the monoclinic Ag2 Cd1 Ge1 Se2 Te2 (100) surface [C2, No. 5] was studied in r2SCAN+rVV10 (remark: may be polar), where its surface energy equals 0.82 J m⁻². the tetragonal Al1 Co1 Ni6 (001) surface [P4/mmm, No. 123] was studied in r²SCAN, where its surface energy equals 2.41 J m⁻². the tetragonal Al2 Cu1 Ti1 (211) surface [P4/mmm, No. 123] was studied in r²SCAN, where its surface energy equals 2.08 J m⁻². the monoclinic Fe4 O9 Ti2 (11-1) surface [Cc, No. 9] was studied in r²SCAN, where its surface energy equals 1.11 J m⁻². Within r²SCAN, the tetragonal Ge1 Se4 Si1 (100) surface [I-4, No. 82] is found to have a surface energy of 0.40 J m⁻². Within r²SCAN, the cubic perovskite SrTaO3 (310) surface [Pm-3m, No. 221] is found to have a surface energy of 1.17 J m⁻². the orthorhombic Cs1 O5 Y3 (001) surface [Pnma, No. 62] was studied in r2SCAN+rVV10, where its surface energy equals 1.05 J m⁻². Within r2SCAN+rVV10, the rhombohedral Ba2 F5 (13-41) surface [R-3m, No. 166] (remark: may be polar) is found to have a surface energy of 0.51 J m⁻².